The ligand transfer F* + Zn(C2H5)2 → C2H5* + ZnF(C2H5), which hands C2H5 to a top Zr atom (originally bonded to 5 F and 3 O) on F-covered monoclinic ZrO2(-111), 18.0 F atoms/nm² (surface unit cell of 1.33 nm²) was studied in HSE06-D3(BJ)//r2SCAN+rVV10 (remark: not checked against measurements; the starting site has a lower form; the surface is metastable, as it has a lower form), where its adsorption energy of the unreacted molecule (negative = exothermic) equals -0.65 eV, its overall reaction energy, separated reactants to separated products equals 0.89 eV, its final-state energy before desorption, relative to the separated reactants equals -0.14 eV and its energy to desorb the gaseous product equals 1.03 eV.

Within PBE0-D3(BJ)/SMD//B3LYP-D4, the HF + Cd(OH)(TeH)(H2O)2 reaction yielding CdF(OH)(H2O)2 + TeH2 in water (in pure water, 1 M undissociated molecules, continuum solvation only) (remark: checked against only a few measurements; the continuum hydrates HF too weakly) is found to have a reaction free energy at 25 °C of 66.8 kJ/mol.

Within PBE0-D3(BJ) on r2SCAN+rVV10 geometries, the reaction Nb-O + HBr → Nb-Br + H-O of one molecule with one Nb-O bond in amorphous Nb2O5 (at one 2.09 Å bond picked for a low transition state, with the attacked Nb bonded to 5 O, and the leaving O to 2 Nb at an angle of 127° to the bond) (remark: the same calculation in r2SCAN+rVV10 missed its lab check on reaction energies; a learned potential made the glass; other bonds change too; the search is unsure in glasses with a metal; the molecule falls apart with no barrier; the attacked bond doesn't fully break) is found to have a net reaction energy E_rxn (reference: molecule in vacuum and empty glass matrix, negative values favorable) of -1.08 eV.

Bi on La's site in hexagonal La2O3 (P-3m1) (charge 0, atom: O with 1 Bi at 2.20 Å and 3 La at 2.41 Å, 2.2 Å from the defect) was studied in r2SCAN ΔSCF (remark: such values missed their lab check), where its O 1s BE shift referenced to the same crystallographic site in the pristine host equals 0.35 eV, its O 1s core-level binding energy shift relative to the average over O sites in the perfect crystal equals 0.48 eV, its O 1s BE shift due to initial-state effects, relative to the same lattice site in the pristine bulk equals 0.40 eV and its final-state relaxation contribution to the O 1s BE shift from the perfect-lattice value at the same site equals -0.05 eV.

the gas-phase dissociative ionization e⁻ + VCl3(NHMe) → VCl3 + NHMe⁺ (rearranged) + 2 e⁻ was studied in CCSD(T)//ωB97X-D3(BJ) (remark: not checked against measurements; some of this molecule's thresholds have a large triples correction), where its 0 K thermochemical limit for the reaction equals 9.12 eV.

Within G0W0@ωB97X-D3(BJ)//ωB97X-D3(BJ), gaseous ReO(NMe2) (name: (dimethylamido)oxorhenium) (remark: not checked against measurements) is found to have a binding energy of occupied level 7, counted from the highest, with levels of like energy grouped of 11.7 eV, a binding energy of occupied level 8, counted from the highest, with levels of like energy grouped of 12.1 eV, a binding energy of occupied level 9, counted from the highest, with levels of like energy grouped of 12.4 eV, a binding energy of occupied level 10, counted from the highest, with levels of like energy grouped of 12.7 eV, a binding energy of occupied level 11, counted from the highest, with levels of like energy grouped of 13.0 eV and a binding energy of occupied level 12, counted from the highest, with levels of like energy grouped of 13.8 eV.

Within PBEsol (partly with r2SCAN force constants) + T-matrix, interstitial Ni in zinc-blende InP (F-43m) (neutral) (remark: not checked against measurements) is found to have a lowest-lying phonon scattering resonance frequency, phase-shift derived, sharp or broad of 2.9 THz.

the gas-phase reaction WF6 + Si(NH2)(OSiH3)3 → W(NH2)F5 + SiF(OSiH3)3 (second reactant: a molecular model of an amino group on oxide; surface modeled: silicon oxynitride) was studied in ωB97M-V on a saddle from the learned potential OrbMol-v2 (remark: not checked against measurements; DFT didn't confirm this saddle), where its zero-point-exclusive TS energy relative to the reactants at infinite separation (S = 0 path, elementary step 2 of 2) equals 20.7 kJ/mol.

Pd diffusing interstitially in cubic ruthenium monosilicide (RuSi) (Pm-3m, cubic) was studied in PBEsol on r2SCAN geometries (remark: not checked against measurements), where its activation energy for migration in three dimensions equals 0.44 eV, its formation energy of the highest transition state for Pd migration, referenced to bulk Pd equals 7.90 eV, its true interstitial energy above the ground-state configuration on a host lattice site equals 0.38 eV and its interstitial migration energy E_m along a path that never takes a substitutional site equals 0.14 eV.

Within PBEsol on r2SCAN+rVV10 geometries, Ruddlesden-Popper Sr5Ti4O13 with 4 Ca for Sr in 2 formula units (lowest arrangement found, stress-free, space group C2221, the ideal Ruddlesden-Popper cell's axes a ≤ b) (remark: not checked against measurements) is found to have a mean Z*_aa(Ti) of 7.09 e, an average Z*_bb(Ti) of 7.09 e, a mean cc component of the Born effective charge tensor of Ti of 6.43 e, a mean Z*_aa(O) of -3.13 e, an average Z*_bb(O) of -3.13 e and a mean cc component of the Born effective charge tensor of O of -2.98 e.

Mg on Hf's site next to Nb on Hf's site in monoclinic HfO2 (P21/c) (charge 0, spin 1/2, about C1 symmetry, nucleus: Mg with 6 O at 2.10 to 2.23 Å, part of the defect, 2.17 Å from the atom with the most spin) was studied in r2SCAN on HSE06 geometries (remark: this charge is never the stable one), where its ²⁵Mg quadrupolar coupling constant C_Q equals -4.90 MHz and its spin density integrated over the atom's Voronoi cell equals -0.004 electrons.

CH2 adsorbed on Si-terminated NiSi2(111) precovered with 15.6 Si per nm² (1.15 nm² cell) was studied in rev-vdW-DF2 (remark: the surface itself rearranges; an adsorbed state may be short-lived), where its closest C(ads)–Si(surf) contact equals 1.91 angstrom and its d(C–H) in the adsorbate equals 1.10 angstrom.

Ge on Zn's site in zinc-blende ZnSe (F-43m) (neutral, 1e20 defects/cm³) was studied in HSE06 (partly with r2SCAN force constants) + T-matrix and Boltzmann transport (remark: the same calculation in r2SCAN missed its lab check; from a small supercell, whose images affect the defect strongly), where its lattice thermal conductivity κ_L at 300 K in the mass-only approximation for defect scattering equals 17.5 W m-1 K-1 and its lattice thermal conductivity at 300 K with defect scattering from force-constant changes only equals 10.0 W m-1 K-1.

Within RPBE on r2SCAN geometries, an extra Nb atom in amorphous MoN (relaxed from the largest voids, mean over sites) (remark: the same calculation in r2SCAN missed its lab check; a learned potential made the glass; single hops understate the barrier to diffusion) is found to have a minimum single-hop barrier of 1.30 eV and an E_sol at the saddle point of the easiest hop, referenced to bulk Nb of 0.83 eV.

the reaction Al(EtCp)Cl* → Al(EtCp)* + Cl* on Al-terminated Ni2Al3(10-11) was studied in harmonic transition-state theory on rev-vdW-DF2 (remark: this method missed its lab check on barriers), where its 200 °C forward rate constant, log10(k/s⁻¹) equals 11.1, its 300 °C forward rate constant, log10(k/s⁻¹) equals 11.6, its 400 °C forward rate constant, log10(k/s⁻¹) equals 12.0 and its log10 k_b (s⁻¹ per site, unit coverages) at 300 °C equals 8.6.

A C atom (bonded to 3 H and N; C-N 1.48 Å; one of 2 alike) of intact adsorbed Ta(NMe2)5 on bare NiSi(010), in the setting Pnma, whose b is the shortest axis (coverage 0.44 per nm²) was studied in r2SCAN+rVV10 (remark: the thin slab distorts; the surface is metastable, as it has a lower form; at best metastable, as a reacted form is lower), where its d_min(C–H) equals 1.09 angstrom, its maximum C–H bond length equals 1.10 angstrom and its height z (z = 0 at the top heavy atom of the adsorbate-free surface) equals 3.0 angstrom.

Within r2SCAN ΔSCF on r2SCAN+rVV10 geometries, a C atom (bonded to H, 2 C and Hf; one of 8 alike) of intact adsorbed Hf(MeCp)2Me(OMe) on amorphous SiO2 surface with F at an areal density of 4.1 atoms/nm² (surface coverage 0.69 nm⁻²) (remark: not checked against measurements; one small patch, and a learned potential made the glass; the surface is metastable, as it has a lower form; partly dissociated, with a bond stretched by over 18%) is found to have a core-level C 1s binding-energy shift (relative to C bonded to H, 2 C and Hf in gaseous Hf(MeCp)2Me(OMe), a mean over 8 such atoms) of 0.59 eV, an initial-state part of the C 1s shift (relative to C bonded to H, 2 C and Hf in gaseous Hf(MeCp)2Me(OMe), a mean over 8 such atoms) of 1.11 eV and a final-state (screening) part of the C 1s shift (relative to C bonded to H, 2 C and Hf in gaseous Hf(MeCp)2Me(OMe), a mean over 8 such atoms) of -0.52 eV.

Within rev-vdW-DF2//r2SCAN+rVV10, the removal of one surface atom as SiF4(g) on initially bare Si0.5Ge0.5(100), with buckled dimers (p(2×2)), after adsorbing 4.9 HF per nm² (1.23 nm² cell) (remark: not checked against measurements; a rebuilt layer, which a real surface needn't reach; an upper bound; one random arrangement of the alloy) is found to have an energy of removal at the most favourable site found, using surface ligands where any are needed of 1.56 eV.

monolayer CdCl2 on monolayer HfSe2 in antiparallel AbC AcB stacking (stacking notation starts at the bottom, capitals mark anions, common in-plane lattice imposed on the layers) was studied in HSE06-D3(BJ) on r2SCAN+rVV10 geometries (remark: not checked against measurements), where its electrostatic potential difference (vacuum above minus vacuum below) equals 42.7 mV.

Within r2SCAN molecular dynamics, one impact of a neutral 50 eV Ar atom on rearranged form of amorphous Si3N4 with F and NH (incident at 30° from the normal, on a line that passes 1.59 Å from H 1.0 Å below the top and 1.66 Å from N 1.8 Å below the top, slab at 0 K, depths below the host's highest atom, negative above it) (remark: the slab is thin for this impact; one trajectory, not a mean; a learned potential made the glass) is found to have a depth of the incident particle at 27.5 fs of 1.22 angstrom, a depth of the incident particle at 28.8 fs of 1.31 angstrom, a depth of the incident particle at 101.9 fs of 1.93 angstrom, a depth of the incident particle at 247.8 fs of 1.90 angstrom, a depth of the incident particle at 369.3 fs of 2.09 angstrom and a depth of the incident particle at 531.3 fs of 1.95 angstrom.

A C atom (in C2H6Al; bonded to 3 H and Al; one of 2 alike) of the adsorbed product of the step S-H* + AlMe3 → S-AlMe2* + CH4 on zinc-blende ZnS(110), with one H2S for each top Zn, a third of them split into SH and H (coverage 0.82 per nm²) was studied in PBEsol ΔSCF on r2SCAN+rVV10 geometries (remark: its lab check passed, but had no case like this; the surface is metastable, as it has a lower form; the product may have lower forms), where its C 1s binding energy (referenced to the vacuum level of the adsorbate-free surface, calibrated to one measured line) equals 288.15 eV.

B_i at the CoSi2(111)/Ti(0001) CSL interface (Si-terminated CoSi2) (interfacial solute density of one atom per 0.86 nm², 7:12 surface cells in coincidence at 10.9°, titanium layer strained by -2.2% and -2.2%) was studied in r²SCAN (remark: not checked against measurements; an idealized interface, with no sites tried inside the Ti; the partner has distorted; it's nearly two separate defects in one place; the fracture surfaces are metastable; the host has moments that may be an artifact; the interface was relaxed in a higher electronic state; on the faces it's nearly two separate defects; the conductor would break within itself first), where its free-surface segregation energy from its most stable form, which pushes one Co off its site into an interstice, in bulk CoSi2 (negative if bound) (solute on the Ti fracture surface) equals -1.95 eV.

A Ga atom (neighbours O at 1.82, 1.84, 1.85 and 1.85 Å; nearest metal Ga at 2.94 Å; 2.8 Å from the defect) at interstitial H (charge +1; as a hydroxyl; nearest metals Ga at 2.4 Å, Zn at 2.7 Å, Ga at 2.8 Å, Zn at 2.8 Å and Ga at 3.4 Å) in amorphous gallium zinc oxide with an atomic Ga:Zn ratio of 1:1 was studied in r2SCAN ΔSCF (remark: not checked against measurements; a learned potential made the glass; without the cell's charged background, about 0.2 eV higher per unit of positive charge), where its Ga 2p binding energy relative to the average for gallium in the defect-free film equals 0.27 eV.

Within DD-r2SCAN, a pair made of Ga incorporated on the Si sublattice and Be incorporated on the Si sublattice in 4H-carborundum (most stable geometry for each charge state) (remark: the pair may not be bound; not checked against measurements) is found to have a P_min (q = -2, E_F at VBM), lowest principal value of the elastic dipole tensor P_ij (P > 0 for expansion) of -0.8 eV, a middle eigenvalue of the elastic dipole tensor, charge state -2, E_F at the valence band maximum (positive for lattice expansion) of 5.9 eV and a highest elastic dipole principal value for the defect with charge -2, Fermi level at the top of the valence band (expansion positive) of 14.0 eV.

Within HSE06, N on O's site next to Ti on Mg's site in MgO (Fm-3m) (charge -1, spin 1, about C2 symmetry, nucleus: O with 5 Mg at 2.03 to 2.14 Å and 1 Ti at 2.19 Å, 2.19 Å from the atom with the most spin, mean of 2 alike) is found to have a smallest-magnitude principal value of the ¹⁷O hyperfine tensor of 1.84 MHz, a principal component of A(¹⁷O) with the second-largest magnitude of -2.13 MHz, a ¹⁷O principal hyperfine coupling constant (largest in magnitude) of 3.13 MHz and a core-polarisation term of the isotropic ¹⁷O HFCC of 0.88 MHz.

Within PW6B95-D3(BJ)//ωB97X-D3(BJ), the gas-phase abstraction Rh(C2H4)2(acac) + F → Rh(CH3C(O)CHC(CH2)O)(C2H4)2 + HF (acac: acetylacetonate) (remark: the same calculation in ωB97M-V missed its lab check on activation energies) is found to have an enthalpy of activation at 298 K (doublet pathway, from separated reactants) of -116.9 kJ/mol.

Within r2SCAN on a learned potential's geometries, a single S atom inserted into amorphous TiN (averaged over cells) (remark: an unconverged hop may be higher; one hop may have a higher saddle; a learned potential made the glass) is found to have an average hop distance along the lowest-barrier percolating path of 1.1 angstrom.

Within r2SCAN on HSE06 geometries, Pt on a lattice site in cubic diamond (carbon) (charge +1, spin 1/2, about C3v symmetry, nucleus: C with 4 C at 1.52 to 1.55 Å, 2.26 Å from the atom with the most spin, mean of 3 alike) (remark: in a test radical the isotropic part was over 25% off the all-electron value) is found to have a ¹³C Fermi contact term a of 37.2 MHz and a dipolar ¹³C hyperfine coupling constant T (A∥ = a_iso + 2T) of 3.89 MHz.

Within harmonic transition-state theory on optB88-vdW//rev-vdW-DF2, splitting of chemisorbed HCl into chlorine and hydrogen adatoms on Ru(0001) pre-covered by chlorine at 6.9 atoms/nm² (1.02 nm² surface supercell) (remark: the same calculation in rev-vdW-DF2 missed its lab check on clean surfaces' barriers; any barrier to entering the layer is left out; the saddle is mainly another motion than the bond's breaking) is found to have a common logarithm of the reaction probability per surface collision from the gas phase at 300 °C, layer blocking not included of -2.4.

Within r2SCAN+rVV10, the reaction Hf-O + H2 → Hf-H + H-O of one molecule with one Hf-O bond in amorphous Hf2Si2O5N2 (at one 2.11 Å bond picked as typical, with the attacked Hf bonded to 4 O and 2 N, and the leaving O to 1 Si and 2 Hf at angles of 97° and 100° to the bond, at the transition state) (remark: a learned potential made the glass; other bonds change too) is found to have a QTAIM charge of the attacked Hf center of 2.46 e, a net atomic charge of the leaving O from Bader analysis of -1.45 e, a q_Bader(attacking H of the molecule) of -0.50 e and a net atomic charge of the transferred H from Bader analysis of 0.53 e.

the gas-phase abstraction Rh(C2H4)2(acac) + Cl → Rh(CH3C(O)CHC(CH2)O)(C2H4)2 + HCl (acac: acetylacetonate) was studied in transition-state theory with Eckart tunneling on ωB97M-V//ωB97X-D3(BJ) (remark: not checked against measurements; a lower saddle may exist; the pair may be trapped as a complex), where its log10 P_rxn (per collision, T = 100 °C, high-pressure limit) equals -1.2, its log10 P_rxn (per collision, T = 200 °C, high-pressure limit) equals -1.4, its log10 P_rxn (per collision, T = 300 °C, high-pressure limit) equals -1.6 and its log10 P_rxn (per collision, T = 400 °C, high-pressure limit) equals -1.7.

an isolated Pt adatom at the A step of stepped Cu(111) (square microfacet) was studied in r2SCAN+rVV10 (remark: the adatom is metastable, as it's lower once it enters or rearranges the surface), where its minimum Cu distance at the step's foot equals 2.47 angstrom, its q_B at the foot of the step equals -0.56 e and its magnitude of the Hirshfeld spin moment at the step's foot equals 0.00 μ_B.